{"formula": "MnNiO2F2", "sg": "P2/c, no. 13", "case": "(100) slab, top layer half a layer of F, then half a layer of Ni, half a layer of F and O, from the bulk band edges", "xc": "DFT-HSE06", "ionization potential (IP) [eV]": 9.2}
{"formula": "AuCu3-type In3Sc", "case": "(100) slab, top layer 2 In, then ScIn", "xc": "DFT-r2SCAN", "vacuum work function [eV]": 4.3}
{"formula": "monoclinic HfO2", "sg": "P21/c, no. 14", "case": "S dopant on an O site adjacent to an O self-interstitial", "xc": "DFT-HSE06", "remark": "S_O–O_i(+2) has rearranged away from the named sites", "total spin moment for q = +2 [Bohr magnetons]": 0}
{"formula": "Ac3Si2S8I", "sg": "C2/c", "case": "Ac vacancy, site 8f at 0.2 0.38 0.68", "xc": "r2SCAN+rVV10 with HSE06 band edges", "remark": "further charges may be stable", "free-to-bound emission linewidth at 300 K (electron capture in charge state -2) [eV]": 0.52}
{"formula": "ZrSiO4", "sg": "I41/amd, no. 141", "case": "Al dopant on a Si site adjacent to a La dopant on a Zr site", "xc": "DFT-HSE06", "remark": "Al_Si–La_Zr(+2) can rearrange into a lower defect; the host may rearrange around Al_Si–La_Zr(+2)", "E_b for Fermi level at the valence band maximum (positive means attraction) [eV]": 0.56}
{"formula": "Al7CuLa2", "sg": "P4mm, no. 99", "case": "(112) slab, top layer Al, then Al and La2Al4", "xc": "DFT-r2SCAN", "vacuum work function [eV]": 4.1}
{"formula": "ordered Mg0.5Hg0.5SnP2", "sg": "I-4, no. 82", "case": "Mg-on-Sn antisite, 2d site at (0, 0.5, 0.75), at the chemical potential limit giving the lowest defect formation energy", "xc": "r2SCAN+rVV10 with HSE06 band edges", "remark": "further charges may be stable", "formation energy (E_F = E_g/2) [eV]": 1.67}
{"formula": "Hf3O3N2", "sg": "Cm, no. 8", "case": "vacancy on the O sublattice, 2a site at (0.81, 0, 0.32)", "xc": "r2SCAN with HSE06 band edges", "remark": "further charges may be stable", "zero-phonon line for electron capture in charge state +2 [eV]": 2.32, "lattice relaxation energy for electron capture by the +2 charge state [eV]": 0.91, "avg. phonon energy (e⁻ capture at q = +2) [meV]": 47, "HR factor S, lower limit (e⁻ capture, charge state +2)": 19.4, "classical energy barrier to non-radiative electron capture by the defect in charge state +2 [eV]": 0.55, "PL band maximum ħω_max for radiative capture of a CBM electron in charge state +2 [eV]": 1.41}
{"formula": "ErNaSe2", "sg": "R-3m, no. 166", "case": "(10-11) slab, top layer half a layer of Na, then Se", "xc": "DFT-r2SCAN", "out-of-plane displacement of outer sodium atoms (positive away from the slab centre) [angstrom]": -0.25}
{"formula": "C9H6CrO3", "sg": "P21/m, no. 11", "case": "vacancy on the Cr sublattice", "xc": "r2SCAN+rVV10 with HSE06 band edges", "zero-phonon line for electron capture in charge state 0 [eV]": 2.62, "lattice relaxation energy for electron capture by the 0 charge state [eV]": 1.51, "avg. phonon energy (e⁻ capture at q = 0) [meV]": 86, "classical energy barrier to non-radiative electron capture by the defect in charge state 0 [eV]": 0.20, "PL band maximum ħω_max for radiative capture of a CBM electron in charge state 0 [eV]": 1.11, "free-to-bound emission linewidth at 300 K (electron capture in charge state 0) [eV]": 0.88}
{"formula": "ZnGaInO4", "sg": "P2/m, no. 10", "case": "vacancy on the Ga sublattice adjacent to interstitial H, ordered alloy", "xc": "DFT-HSE06", "remark": "the host may rearrange around v_Ga(0); v_Ga can rearrange into a lower defect", "E_b for Fermi level in the middle of the gap (positive means attraction) [eV]": 2.26}
{"formula": "ordered Mg0.25Cd0.25Zn0.5Te", "sg": "I-42m, no. 121", "case": "Cd-on-Zn antisite, in the growth limit that most favours this defect", "xc": "r2SCAN+rVV10 with HSE06 band edges", "formation energy (E_F = E_g/2) [eV]": -0.03}
{"formula": "SrTeO3·H2O", "sg": "P21/c, no. 14", "xc": "r2SCAN+rVV10", "volume [Å³ per atom]": 13}
{"formula": "TiPdO4", "sg": "I41md, no. 109", "case": "Ni dopant on a Ti site", "xc": "r2SCAN with HSE06 band edges", "remark": "further charges may be stable", "spectral width of the emission at T = 300 K (h⁺ capture, initial q = -1) [eV]": 0.37}
{"formula": "BaTeS3", "sg": "Pnma", "case": "S vacancy, site 8d at 0.12 0.51 0.84", "xc": "r2SCAN+rVV10 with HSE06 band edges", "remark": "further charges may be stable", "zero-phonon line for electron capture in charge state +1 [eV]": 1.83, "lattice relaxation energy for electron capture by the +1 charge state [eV]": 0.41, "avg. phonon energy (e⁻ capture at q = +1) [meV]": 25, "HR factor S, lower limit (e⁻ capture, charge state +1)": 16.7, "classical energy barrier to non-radiative electron capture by the defect in charge state +1 [eV]": 1.21, "PL band maximum ħω_max for radiative capture of a CBM electron in charge state +1 [eV]": 1.41}
{"formula": "Ag16Ca6N", "sg": "Im-3m, no. 229", "case": "(211) slab, top layer half a layer of Ag, then Ag", "xc": "DFT-r2SCAN", "vacuum work function [eV]": 3.4}
{"formula": "CaSb2F8", "sg": "C2/m, no. 12", "case": "(20-1) slab, top layer F, then F", "xc": "r2SCAN+rVV10", "calculated forbidden gap width at the crystal surface [eV]": 4.87}
{"formula": "Sc2TeO6", "sg": "P42/mnm, no. 136", "case": "vacancy on the O sublattice, 4f site at (0.29, 0.29, 0), at the chemical potential limit giving the lowest defect formation energy", "xc": "r2SCAN with HSE06 band edges", "remark": "further charges may be stable", "E_form at the VBM (q = +2) [eV]": -1.36, "E_form at the VBM (q = +1) [eV]": 0.46, "E_form at the VBM (q = 0) [eV]": 2.28}
{"formula": "BaSrSeS", "sg": "R3m", "case": "(10-11) surface, ending in half a plane of Ba over Se, from the bulk band edges", "xc": "r2SCAN+rVV10", "electron affinity [eV]": 1.6}
{"formula": "C10H12La2O16", "sg": "P21/c, no. 14", "case": "N dopant on an O site, reduced coordinates (0.03, 0.7, 0.1), position 4e", "xc": "r2SCAN+rVV10 with HSE06 band edges", "charge-state transition level (0/+1) referenced to the VBM [eV]": 2.42, "charge-state transition level (0/+1) under the CBM [eV]": 3.11, "charge-state transition level (−1/0) referenced to the VBM [eV]": 3.35, "charge-state transition level (−1/0) under the CBM [eV]": 2.18}
{"formula": "FeSi-type AlPt", "case": "(100) slab, top layer AlPt, then AlPt", "xc": "DFT-r2SCAN", "surface energy [J/m2]": 1.6}
{"formula": "anti-K2NiF4-type Bi2Ca4O", "case": "vacancy on the Bi sublattice", "xc": "DD-RSH-CAM", "charge-state transition level (+1/+2) referenced to the VBM [eV]": 0.47, "charge-state transition level (+1/+2) under the CBM [eV]": 1.08, "charge-state transition level (0/+1) referenced to the VBM [eV]": 1.55, "charge-state transition level (0/+1) under the CBM [eV]": 0.00}
{"formula": "Ba2NiReO6", "sg": "Fm-3m", "xc": "DFT-r2SCAN", "volume [Å³ per atom]": 13}
{"formula": "alpha-Ti", "sg": "P63/mmc", "case": "Ti migration by the vacancy mechanism, path: the easiest", "xc": "r2SCAN on a learned potential's paths", "activation energy for migration [eV]": 0.59}
{"formula": "WPdBaO6", "sg": "P312, no. 149", "case": "(11-22) slab, top layer half a layer of O, then O, half a layer of O and BaPdW", "xc": "DFT-r2SCAN", "surface energy [J/m2]": 0.8}
{"formula": "Nb2O5", "sg": "C2, no. 5", "case": "(001) slab, top layer O, then Nb, from the bulk band edges", "xc": "DFT-r2SCAN", "electron affinity [eV]": 6.7, "observed": "Nb2O5 (phase not stated): electron affinity 4.25 eV (from conduction band minimum versus vacuum)"}
{"formula": "InGaBi2", "sg": "C2/m", "xc": "r2SCAN+rVV10", "volume [Å³ per atom]": 28}
{"formula": "C13H11CdCl2NO5", "sg": "P21, no. 4", "case": "(10-1) slab, top layer H, then H (out of HCl), CN, H (out of C2H), C2H2 (out of C2H3), 3 C, H, H (out of C2H3), 2 C (out of C2H), Cl (out of HCl) and Cl, from the bulk band edges", "xc": "r2SCAN+rVV10", "electron affinity [eV]": 1.6}
{"formula": "CoSbS", "sg": "P213, no. 198", "case": "(110) slab, top layer half a layer of S, then Co", "xc": "DFT-r2SCAN", "vacuum work function [eV]": 5.1}
{"formula": "YbF3", "sg": "Pnma", "case": "(001) surface, ending in 2 F over F", "xc": "DFT-r2SCAN", "out-of-plane displacement of outer fluorine atoms (positive away from the slab centre) [angstrom]": 0.32}
{"formula": "AlAgO2", "sg": "P63/mmc, no. 194", "case": "vacancy on the Ag sublattice, reservoirs: phases into which the host would decompose", "xc": "r2SCAN with HSE06 band edges", "formation energy (E_F = E_g/2) [eV]": 0.86}
{"formula": "CrScC2", "sg": "P63/mmc, no. 194", "case": "neutral vacancy on the C sublattice, μ_C at the C-rich limit", "xc": "DFT-r2SCAN", "formation energy without structural relaxation [eV]": 1.36, "change in net magnetisation [Bohr magnetons]": 1.2}